Task: estimate the r2SCAN ΔSCF on r2SCAN+rVV10 geometries result for a surface Hf atom (bonded to 6 O, and to Cl of the adsorbate; 1.1 Å below the adsorbate-free surface's top heavy atom; Hf-O 1.96 to 2.26 Å, Hf-adsorbate Cl 2.83 Å) beside intact adsorbed SiCl4 on surface-hydroxylated m-HfO₂(001) (7.6 OH_br/nm²) (coverage 0.95 per nm²) (remark: its lab check passed, but had no case like this; its calibration, in a metal, may not carry over; less sure for a transition metal in a compound).
Answer: Hf 4f7/2 binding energy (referenced to the vacuum level of the adsorbate-free surface, calibrated to one measured line) 21.40 eV